Formula, Space group, System, Functional, Remark, Result
Tl₂TcF₆, P-3m1, "Pb_Tl defect, site fraction 1/6", r2SCAN, doubtful: two programs disagree under PBEsol, change in average atomic volume -2.019 %
anti-B-sesquioxide-type trimagnesium dinitride, -, "(100) slab, film thickness 15.3 Å", r2SCAN, -, mean nearest-neighbor separation 2.076 Å; slab thickness between the outermost nuclei 13.99 Å; minimum distance between any two atoms 1.989 Å
In₂Ga₅P₃Sb₄, R3m, -, GAM, -, E_form -0.13 eV/atom
ZrPdAl₅, P4/mmm, "Zn_Al defect (11-fold site), site fraction 1/20", vdW-DF-cx, -, density of states within about 0.4 eV of the Fermi energy 0.371 states/eV per atom